{"formula": "AsK2Na", "sg": "No. 194", "xc": "r²SCAN+rVV10", "density [g/cm³]": 2.31, "energy above competing phases [meV/atom]": -22, "cohesive energy [eV/atom]": 2.03}
{"formula": "TiCoPt2", "sg": "P4/mmm", "xc": "r2SCAN", "density [g/cm³]": 14.71, "energy above competing phases [meV/atom]": -21, "cohesive energy [eV/atom]": 5.95, "states at Fermi level [per eV per atom]": 0.25}